Computed values

When electrons in Pb5I2F8 [R3m] is calculated with HSE06 + SOC, the thermoelectric power at 900 K and a carrier density of 1e+18 cm⁻³ is -706 μV K⁻¹, the thermoelectric power at 900 K and a carrier density of 1e+19 cm⁻³ is -508 μV K⁻¹, the thermoelectric power at 900 K and a carrier density of 1e+20 cm⁻³ is -309 μV K⁻¹ and the thermoelectric power at 900 K and a carrier density of 1e+21 cm⁻³ is -110 μV K⁻¹.
We ran r²SCAN + SOC on electron carriers in Sr6ScAl(BO3)6 [R-3] (remark: The electrons are so heavy that they may hop rather than move in bands, which the calculation assumes) and found that its thermoelectric power at 900 K and a carrier density of 1e+18 cm⁻³ is -812 μV K⁻¹, its thermoelectric power at 900 K and a carrier density of 1e+19 cm⁻³ is -614 μV K⁻¹, its thermoelectric power at 900 K and a carrier density of 1e+20 cm⁻³ is -415 μV K⁻¹ and its thermoelectric power at 900 K and a carrier density of 1e+21 cm⁻³ is -212 μV K⁻¹.
We ran HSE06 + SOC on electrons in Cs2PtH6 [Fm-3m] and found that its thermoelectric power at 900 K and a carrier density of 1e+18 cm⁻³ is -734 μV K⁻¹, its thermoelectric power at 900 K and a carrier density of 1e+19 cm⁻³ is -536 μV K⁻¹, its thermoelectric power at 900 K and a carrier density of 1e+20 cm⁻³ is -338 μV K⁻¹ and its thermoelectric power at 900 K and a carrier density of 1e+21 cm⁻³ is -147 μV K⁻¹.
When holes in AgZnInTe3 [Cm] is calculated with HSE06 + SOC, the thermoelectric power at 900 K and a carrier density of 1e+18 cm⁻³ is 577 μV K⁻¹, the thermoelectric power at 900 K and a carrier density of 1e+19 cm⁻³ is 406 μV K⁻¹, the thermoelectric power at 900 K and a carrier density of 1e+20 cm⁻³ is 224 μV K⁻¹ and the thermoelectric power at 900 K and a carrier density of 1e+21 cm⁻³ is 77 μV K⁻¹.
We ran HSE06 + SOC on hole carriers in SrLaAuTe2Se [Cmcm] and found that its thermoelectric power at 900 K and a carrier density of 1e+18 cm⁻³ is 613 μV K⁻¹, its thermoelectric power at 900 K and a carrier density of 1e+19 cm⁻³ is 417 μV K⁻¹, its thermoelectric power at 900 K and a carrier density of 1e+20 cm⁻³ is 232 μV K⁻¹ and its thermoelectric power at 900 K and a carrier density of 1e+21 cm⁻³ is 91 μV K⁻¹.
When hole carriers in BaGa4O7 [Pmn21] is calculated with HSE06 + SOC, the thermoelectric power at 900 K and a carrier density of 1e+18 cm⁻³ is 800 μV K⁻¹, the thermoelectric power at 900 K and a carrier density of 1e+19 cm⁻³ is 601 μV K⁻¹, the thermoelectric power at 900 K and a carrier density of 1e+20 cm⁻³ is 403 μV K⁻¹ and the thermoelectric power at 900 K and a carrier density of 1e+21 cm⁻³ is 207 μV K⁻¹.
We ran HSE06 + SOC on electron carriers in chalcopyrite LISe and found that its thermoelectric power at 900 K and a carrier density of 1e+18 cm⁻³ is -462 μV K⁻¹, its thermoelectric power at 900 K and a carrier density of 1e+19 cm⁻³ is -269 μV K⁻¹ and its thermoelectric power at 900 K and a carrier density of 1e+20 cm⁻³ is -108 μV K⁻¹.
When hole carriers in CaSc2Se4 [P2/m] is calculated with r²SCAN + SOC (remark: The undoped crystal's own electrons and holes change the coefficient by 10 μV/K or more up to 10¹⁸ per cm³ at 900 K, and the second set's often at heavier doping and lower temperature too. Those values hang on the gap, and on giving electrons and holes the same relaxation time. r2SCAN usually makes a gap too narrow. HSE06 gives these bands a gap of 1.42 eV), the thermoelectric power at 900 K and a carrier density of 1e+18 cm⁻³ is 502 μV K⁻¹, the thermoelectric power at 900 K and a carrier density of 1e+19 cm⁻³ is 406 μV K⁻¹, the thermoelectric power at 900 K and a carrier density of 1e+20 cm⁻³ is 227 μV K⁻¹ and the thermoelectric power at 900 K and a carrier density of 1e+21 cm⁻³ is 98 μV K⁻¹.
We ran r²SCAN + SOC on hole carriers in Rb2SeCl6 [Fm-3m] and found that its thermoelectric power at 900 K and a carrier density of 1e+18 cm⁻³ is 782 μV K⁻¹, its thermoelectric power at 900 K and a carrier density of 1e+19 cm⁻³ is 584 μV K⁻¹, its thermoelectric power at 900 K and a carrier density of 1e+20 cm⁻³ is 385 μV K⁻¹ and its thermoelectric power at 900 K and a carrier density of 1e+21 cm⁻³ is 181 μV K⁻¹.
We ran r²SCAN + SOC on hole carriers in magnesium tetrafluoroborate (Mg(BF4)2) [C2/m] (remark: The holes are so heavy that they may hop rather than move in bands, which the calculation assumes) and found that its thermoelectric power at 900 K and a carrier density of 1e+18 cm⁻³ is 915 μV K⁻¹, its thermoelectric power at 900 K and a carrier density of 1e+19 cm⁻³ is 717 μV K⁻¹, its thermoelectric power at 900 K and a carrier density of 1e+20 cm⁻³ is 518 μV K⁻¹ and its thermoelectric power at 900 K and a carrier density of 1e+21 cm⁻³ is 322 μV K⁻¹.
When electrons in Y(SeO3)F [P21/c] is calculated with r²SCAN + SOC, the thermoelectric power at 900 K and a carrier density of 1e+18 cm⁻³ is -770 μV K⁻¹, the thermoelectric power at 900 K and a carrier density of 1e+19 cm⁻³ is -572 μV K⁻¹, the thermoelectric power at 900 K and a carrier density of 1e+20 cm⁻³ is -374 μV K⁻¹ and the thermoelectric power at 900 K and a carrier density of 1e+21 cm⁻³ is -182 μV K⁻¹.
We ran r²SCAN + SOC on hole carriers in Sr2PtHfO6 [C2/m] and found that its thermoelectric power at 900 K and a carrier density of 1e+18 cm⁻³ is 833 μV K⁻¹, its thermoelectric power at 900 K and a carrier density of 1e+19 cm⁻³ is 635 μV K⁻¹, its thermoelectric power at 900 K and a carrier density of 1e+20 cm⁻³ is 436 μV K⁻¹ and its thermoelectric power at 900 K and a carrier density of 1e+21 cm⁻³ is 237 μV K⁻¹.
We ran r²SCAN + SOC on electron carriers in neodymium aluminate (NdAlO3) [R-3c] and found that its thermoelectric power at 900 K and a carrier density of 1e+18 cm⁻³ is -676 μV K⁻¹, its thermoelectric power at 900 K and a carrier density of 1e+19 cm⁻³ is -478 μV K⁻¹, its thermoelectric power at 900 K and a carrier density of 1e+20 cm⁻³ is -282 μV K⁻¹ and its thermoelectric power at 900 K and a carrier density of 1e+21 cm⁻³ is -106 μV K⁻¹.
When electron carriers in O3-NaScO2 is calculated with HSE06 + SOC, the thermoelectric power at 900 K and a carrier density of 1e+18 cm⁻³ is -760 μV K⁻¹, the thermoelectric power at 900 K and a carrier density of 1e+19 cm⁻³ is -562 μV K⁻¹, the thermoelectric power at 900 K and a carrier density of 1e+20 cm⁻³ is -366 μV K⁻¹ and the thermoelectric power at 900 K and a carrier density of 1e+21 cm⁻³ is -181 μV K⁻¹.
When electrons in Zn2SiO4 [R-3] is calculated with HSE06 + SOC, the thermoelectric power at 900 K and a carrier density of 1e+18 cm⁻³ is -518 μV K⁻¹, the thermoelectric power at 900 K and a carrier density of 1e+19 cm⁻³ is -322 μV K⁻¹ and the thermoelectric power at 900 K and a carrier density of 1e+20 cm⁻³ is -143 μV K⁻¹.
We ran r²SCAN + SOC on electron carriers in KNaSe [Pnma] and found that its thermoelectric power at 900 K and a carrier density of 1e+18 cm⁻³ is -468 μV K⁻¹, its thermoelectric power at 900 K and a carrier density of 1e+19 cm⁻³ is -274 μV K⁻¹ and its thermoelectric power at 900 K and a carrier density of 1e+20 cm⁻³ is -108 μV K⁻¹.
When electron carriers in Bi7O5F11 [C2] is calculated with r²SCAN + SOC, the thermoelectric power at 900 K and a carrier density of 1e+18 cm⁻³ is -743 μV K⁻¹, the thermoelectric power at 900 K and a carrier density of 1e+19 cm⁻³ is -544 μV K⁻¹, the thermoelectric power at 900 K and a carrier density of 1e+20 cm⁻³ is -347 μV K⁻¹ and the thermoelectric power at 900 K and a carrier density of 1e+21 cm⁻³ is -155 μV K⁻¹.
When hole carriers in Ba2Ca(PO4)2 [C2/m] is calculated with HSE06 + SOC (remark: The holes are so heavy that they may hop rather than move in bands, which the calculation assumes), the thermoelectric power at 900 K and a carrier density of 1e+18 cm⁻³ is 843 μV K⁻¹, the thermoelectric power at 900 K and a carrier density of 1e+19 cm⁻³ is 644 μV K⁻¹, the thermoelectric power at 900 K and a carrier density of 1e+20 cm⁻³ is 446 μV K⁻¹ and the thermoelectric power at 900 K and a carrier density of 1e+21 cm⁻³ is 248 μV K⁻¹.
When hole carriers in Ba3Mg2Cu2Sb4 [P-3m1] is calculated with r²SCAN + SOC (remark: The undoped crystal's own electrons and holes change the coefficient by 10 μV/K or more up to 10¹⁹ per cm³ at 600 K and up to 10¹⁹ at 900 K, and the second set's often at heavier doping and lower temperature too. Those values hang on the gap, and on giving electrons and holes the same relaxation time. r2SCAN usually makes a gap too narrow. HSE06 gives these bands a gap of 0.56 eV), the thermoelectric power at 900 K and a carrier density of 1e+18 cm⁻³ is 60 μV K⁻¹, the thermoelectric power at 900 K and a carrier density of 1e+19 cm⁻³ is 114 μV K⁻¹ and the thermoelectric power at 900 K and a carrier density of 1e+20 cm⁻³ is 133 μV K⁻¹.
When hole carriers in tungsten dinitride (WN2) [Fd-3m] is calculated with HSE06 + SOC, the thermoelectric power at 900 K and a carrier density of 1e+18 cm⁻³ is 721 μV K⁻¹, the thermoelectric power at 900 K and a carrier density of 1e+19 cm⁻³ is 525 μV K⁻¹, the thermoelectric power at 900 K and a carrier density of 1e+20 cm⁻³ is 327 μV K⁻¹ and the thermoelectric power at 900 K and a carrier density of 1e+21 cm⁻³ is 132 μV K⁻¹.
We ran r²SCAN + SOC on holes in LiCa3SbO6 [R-3c] and found that its thermoelectric power at 900 K and a carrier density of 1e+18 cm⁻³ is 866 μV K⁻¹, its thermoelectric power at 900 K and a carrier density of 1e+19 cm⁻³ is 668 μV K⁻¹, its thermoelectric power at 900 K and a carrier density of 1e+20 cm⁻³ is 470 μV K⁻¹ and its thermoelectric power at 900 K and a carrier density of 1e+21 cm⁻³ is 272 μV K⁻¹.
When electron carriers in CuPt-ordered Ga2AsP is calculated with r²SCAN + SOC, the thermoelectric power at 900 K and a carrier density of 1e+18 cm⁻³ is -651 μV K⁻¹, the thermoelectric power at 900 K and a carrier density of 1e+19 cm⁻³ is -455 μV K⁻¹, the thermoelectric power at 900 K and a carrier density of 1e+20 cm⁻³ is -273 μV K⁻¹ and the thermoelectric power at 900 K and a carrier density of 1e+21 cm⁻³ is -131 μV K⁻¹.
When hole carriers in Ba3TiS5 [I4/mcm] is calculated with HSE06 + SOC, the thermoelectric power at 900 K and a carrier density of 1e+18 cm⁻³ is 676 μV K⁻¹, the thermoelectric power at 900 K and a carrier density of 1e+19 cm⁻³ is 478 μV K⁻¹, the thermoelectric power at 900 K and a carrier density of 1e+20 cm⁻³ is 288 μV K⁻¹ and the thermoelectric power at 900 K and a carrier density of 1e+21 cm⁻³ is 127 μV K⁻¹.
When hole carriers in Ba2TeSe3 [Immm] is calculated with HSE06 + SOC, the thermoelectric power at 900 K and a carrier density of 1e+18 cm⁻³ is -8 μV K⁻¹, the thermoelectric power at 900 K and a carrier density of 1e+19 cm⁻³ is -8 μV K⁻¹, the thermoelectric power at 900 K and a carrier density of 1e+20 cm⁻³ is -10 μV K⁻¹ and the thermoelectric power at 900 K and a carrier density of 1e+21 cm⁻³ is -42 μV K⁻¹.
We ran HSE06 + SOC on electrons in Sr3MgPdO6 [R-3c] (remark: The electrons are so heavy that they may hop rather than move in bands, which the calculation assumes) and found that its thermoelectric power at 900 K and a carrier density of 1e+18 cm⁻³ is -883 μV K⁻¹, its thermoelectric power at 900 K and a carrier density of 1e+19 cm⁻³ is -685 μV K⁻¹, its thermoelectric power at 900 K and a carrier density of 1e+20 cm⁻³ is -486 μV K⁻¹ and its thermoelectric power at 900 K and a carrier density of 1e+21 cm⁻³ is -286 μV K⁻¹.
We ran r²SCAN + SOC on holes in SrLa2O4 [Cmcm] and found that its thermoelectric power at 900 K and a carrier density of 1e+18 cm⁻³ is 822 μV K⁻¹, its thermoelectric power at 900 K and a carrier density of 1e+19 cm⁻³ is 624 μV K⁻¹, its thermoelectric power at 900 K and a carrier density of 1e+20 cm⁻³ is 425 μV K⁻¹ and its thermoelectric power at 900 K and a carrier density of 1e+21 cm⁻³ is 225 μV K⁻¹.
We ran r²SCAN + SOC on electron carriers in AlSiSe [R-3m] and found that its thermoelectric power at 900 K and a carrier density of 1e+18 cm⁻³ is -680 μV K⁻¹, its thermoelectric power at 900 K and a carrier density of 1e+19 cm⁻³ is -482 μV K⁻¹, its thermoelectric power at 900 K and a carrier density of 1e+20 cm⁻³ is -287 μV K⁻¹ and its thermoelectric power at 900 K and a carrier density of 1e+21 cm⁻³ is -115 μV K⁻¹.
When electron carriers in Ba5Sb4 [Cmce] is calculated with HSE06 + SOC, the thermoelectric power at 900 K and a carrier density of 1e+18 cm⁻³ is 63 μV K⁻¹, the thermoelectric power at 900 K and a carrier density of 1e+19 cm⁻³ is -294 μV K⁻¹, the thermoelectric power at 900 K and a carrier density of 1e+20 cm⁻³ is -365 μV K⁻¹ and the thermoelectric power at 900 K and a carrier density of 1e+21 cm⁻³ is -166 μV K⁻¹.
When electrons in BiTaO4 [P-1] is calculated with r²SCAN + SOC, the thermoelectric power at 900 K and a carrier density of 1e+18 cm⁻³ is -749 μV K⁻¹, the thermoelectric power at 900 K and a carrier density of 1e+19 cm⁻³ is -550 μV K⁻¹, the thermoelectric power at 900 K and a carrier density of 1e+20 cm⁻³ is -352 μV K⁻¹ and the thermoelectric power at 900 K and a carrier density of 1e+21 cm⁻³ is -154 μV K⁻¹.
When electron carriers in CaCd2Sb2 [P-3m1] is calculated with r²SCAN + SOC (remark: The undoped crystal's own electrons and holes change the coefficient by 10 μV/K or more up to 10¹⁸ per cm³ at 600 K and up to 10¹⁹ at 900 K, and the second set's often at heavier doping and lower temperature too. Those values hang on the gap, and on giving electrons and holes the same relaxation time. r2SCAN usually makes a gap too narrow. HSE06 gives these bands a gap of 0.56 eV), the thermoelectric power at 900 K and a carrier density of 1e+18 cm⁻³ is -170 μV K⁻¹, the thermoelectric power at 900 K and a carrier density of 1e+19 cm⁻³ is -326 μV K⁻¹, the thermoelectric power at 900 K and a carrier density of 1e+20 cm⁻³ is -229 μV K⁻¹ and the thermoelectric power at 900 K and a carrier density of 1e+21 cm⁻³ is -85 μV K⁻¹.
When electron carriers in Cd2ZnS3 [Imm2] is calculated with r²SCAN + SOC, the thermoelectric power at 900 K and a carrier density of 1e+18 cm⁻³ is -415 μV K⁻¹, the thermoelectric power at 900 K and a carrier density of 1e+19 cm⁻³ is -225 μV K⁻¹ and the thermoelectric power at 900 K and a carrier density of 1e+20 cm⁻³ is -82 μV K⁻¹.
We ran r²SCAN + SOC on electron carriers in C10H18O4Pb [P-1] (remark: The electrons are so heavy that they may hop rather than move in bands, which the calculation assumes) and found that its thermoelectric power at 900 K and a carrier density of 1e+18 cm⁻³ is -726 μV K⁻¹, its thermoelectric power at 900 K and a carrier density of 1e+19 cm⁻³ is -528 μV K⁻¹, its thermoelectric power at 900 K and a carrier density of 1e+20 cm⁻³ is -329 μV K⁻¹ and its thermoelectric power at 900 K and a carrier density of 1e+21 cm⁻³ is -127 μV K⁻¹.